Computed values

Crystal & Space group & System & Functional & Remark & Result \\
\hline
B2 RuAl & - & Al-site Sb & PBEsol & not checked against measurements & ΔE$_f$ at a hydrostatic volume change ΔV/V$_0$ = -1.5% 127 meV; ΔE$_f$ at a hydrostatic volume change ΔV/V$_0$ = +1.5% -120 meV; strain-induced change in formation energy, (001) biaxial strain of -2% 207 meV; strain-induced change in formation energy, (001) biaxial strain of +2% -140 meV; change in defect formation energy at -1% strain under uniaxial stress along [100] 33 meV; change in defect formation energy at +1% strain under uniaxial stress along [100] -26 meV \\
wurtzite AlN & #186 & pair made of Al-site Si and the N vacancy, in its lowest form at each charge & HSE06 & not checked against measurements & change in defect formation energy at -1.5% volumetric strain under hydrostatic deformation, charge state +1, Fermi level at the VBM -55 meV; change in defect formation energy at +1.5% volumetric strain under hydrostatic deformation, charge state +1, Fermi level at the VBM 44 meV; change in defect formation energy at -2% biaxial strain in the (001) plane for charge state +1, with the Fermi level at the VBM -297 meV; change in defect formation energy at +2% biaxial strain in the (001) plane for charge state +1, with the Fermi level at the VBM 178 meV; strain-induced shift in formation energy for the lowest-energy defect orientation, uniaxial stress along [100], -1% strain, q = +1, E$_F$ = E$_{VBM}$ -104 meV; strain-induced shift in formation energy for the lowest-energy defect orientation, uniaxial stress along [100], +1% strain, q = +1, E$_F$ = E$_{VBM}$ 5 meV \\